| Formula | Symmetry | System | Method | Remark | Result |
|---|---|---|---|---|---|
| Cu6ZnGa | P-6m2 | neutral H interstitial, 24-atom cell | r2SCAN+D3(BJ)-ATM | - | N(E) within ~0.4 eV of EF 0.271 states/eV per atom |
| HgZn₂SSe₂ | Imm2 | (010) slab, 8.1 Å thick | GGA-PBEsol | - | surface energy per unit area 0.34 J/m^2 |
| V₂Te₃ | - | Bi at the Te position (site 1 of 3) in a sheet, 16.7% Bi-doped | HSE | - | N(E) within ~0.4 eV of EF 0.243 states/eV per atom |
| Ti₃TaMo₈ | Immm | Cr at the Mo position (next to 9 Mo, 2 Ta and 3 Ti), on 1 of 24 sublattice sites | HISS | - | N(E) within ~0.4 eV of EF 0.568 states/eV per atom |
| SrIrCuO5 | C2/c | (010) surface, 9.4 Å film | GGA-PBEsol | - | magnetization M 0.00 μB/atom |
| Ti₃AsSe₃ | P6₃/m | (0001) slab, 8.8 Å thick | rMS-RPBEl | - | N(E) within ~0.2 eV of EF 1.031 states/eV per atom |
| MoRuNi | P2₁/m | (010) slab, 6.3 Å thick | GGA-PBEsol | - | work function φ 4.94 eV |
| Cd2Zn2Hg2S3Se3 | Cm | - | AM05 | - | volume 25.2 Å³/atom |
| CaMg₆VO₈ | P4/mmm | neutral Mg vacancy (site 2 of 3), 32 atoms per supercell, pure elements as reference | r²SCAN | doubtful: the run may have ended in a false, metastable or unconverged electronic or spin state | defect formation energy 3.30 eV |
| La₄CSe₃ | P2/c | - | PET-OMat-S (machine-learned potential) | without LO-TO splitting | highest optical phonon frequency at Γ 289 1/cm |
| Sn₄S₇O | R3m | - | r²SCAN | doubtful | hole eff. mass (directional harmonic avg.) 1.058 m_0 |
| BaMnWO₆ | P312 | - | r²SCAN | - | calculated widest band gap in the vicinity of the Fermi level 2.350 eV; calculated gap between the highest occupied and lowest unoccupied levels 2.350 eV |
| 4H-SiC | - | neutral Co interstitial, 72 atoms per supercell, pure elements as reference | N12 | doubtful: it includes the strain energy of another functional's geometry | defect formation energy 3.90 eV |
| B₃As₂Sb | I4̄m2 | Si at the As position, on 1 of 10 sublattice sites | r²SCAN | - | calculated widest band gap in the vicinity of the Fermi level 0.937 eV; calculated gap between the highest occupied and lowest unoccupied levels 0.000 eV |
| SrAgBiSe₃ | P2₁/m | (010) slab, 4.2 Å thick | HSE | - | EA 3.19 eV |
| Sc₂AlN | P6₃/mmc | - | LDA | - | N(E) within ~0.4 eV of EF 0.594 states/eV per atom |
| Mg₈Ag₆Sn | R3̄ | (112̄0) slab, 8.0 Å thick | HSE | doubtful: it includes the strain energy of another functional's geometry | surface energy per unit area 0.73 J/m^2 |
| Ti₂Pt₉In | P4/mmm | vanadium at the Ti position, on 1 of 4 sublattice sites | PET-OMat-S (machine-learned potential) | - | substitution energy E_sub 1.79 eV |
| Pr2BiO2 | I4/mmm | - | r²SCAN | doubtful: it includes the strain energy of another functional's geometry | enthalpy of formation -2.96 eV/atom |
| Y₂GeO₅ | C2/c | Cu at the Ge position, on 1 of 4 sublattice sites | GGA-PBEsol | - | substitution energy E_sub 6.26 eV |
| Ta₅MoSi₈ | Amm2 | - | GGA-PBEsol | - | N(E) within ~0.4 eV of EF 0.431 states/eV per atom; enthalpy of mixing ΔH_mix from the I4/mmm end members Mo₃Si₄ and Ta₃Si₄ 1.725 meV/atom |
| IrCu₂Al₄ | Cmmm | - | GGA-PBEsol | - | bulk modulus B 147 GPa |
| HfMo₁₁Ge₄ | C2 | intermediate pair | GGA-PBEsol | doubtful | binding energy Eb of the defect pair (negative for attraction) 0.206 eV |
| ScCo₂NiC | P4/mmm | - | SOGGA | - | N(E) within ~0.4 eV of EF 0.683 states/eV per atom |
| WNi₇ | P6̄m2 | neutral Ni vacancy (site 1 of 3), 24-atom simulation cell | r2SCAN+SOC | doubtful: the average over energy may be far from the value at the Fermi level itself, and can even change the other way | N(E) within ~0.4 eV of EF 1.189 states/eV per atom |
| TiPd₄ | I4/m | (110) slab, 8.7 Å thick | r²SCAN | - | work function φ 4.38 eV |
| K₂HOBr | P2₁/m | (010) slab, 6.3 Å thick | HSE | - | surface energy per unit area 0.25 J/m^2 |
| WRuNi2 | P4/mmm | neutral Ni-on-Ru antisite, 32-atom cell | BEEF-vdW | - | N(E) within ~0.4 eV of EF 0.829 states/eV per atom |
| Nb₂Ir₂GaBi | I4̄2d | - | r²SCAN | doubtful | effective mass of electrons 0.28 m_0 |
| BeZn₃Se₂S₂ | Cmm2 | - | HSE | - | elastic Debye temperature θD 353.6 K |
| Ir₂CoGe₄ | C2/m | - | LDA | - | calculated band gap 0.00 eV |
| Pd₃Au₂AgSn₆ | C2/m | (100) slab, 13.2 Å thick | HISS | doubtful | N(E) within ~0.2 eV of EF 0.285 states/eV per atom |